Calculated properties

Crystal & Symmetry & experiment & Theory & Remark & Calculated VBM–CBM gap [eV] \\
\hline
trigonal Bi4As2Se3 & #164 & - & r²SCAN & - & 0.7 \\
tetragonal Li2MgIn8 & #123 & - & r²SCAN & - & 0.0 \\
Ni & - & band gap 0 eV (a metal, no gap) & revTPSS & - & 0.0 \\
triclinic Na4Bi2O5 & #2 & - & HSE06 & - & 3.1 \\
Tb7Cu3Te12 & P1 & - & HSE06 & 4f levels left out & 1.0 \\
monoclinic CaGd2Te4 & #10 & - & r2SCAN+rVV10 & - & 0.9 \\
Ruddlesden-Popper Ba2SnO4 & - & - & HSE06 & - & 4.5 \\
monoclinic La4B2N5 & #12 & - & optB86b-vdW & - & 0.0 \\
trigonal BaCa2MgSi2O8 & #147 & - & HSE06 & - & 6.9 \\
rhombohedral Ca2PI & #166 & - & HSE06 & - & 2.4 \\
double perovskite Ba2CaTeO6 & - & - & r2SCANh & - & 5.2 \\
NaGe2N3 & Cmc21 & - & DD-RSH-CAM with spin-orbit coupling & - & 4.8 \\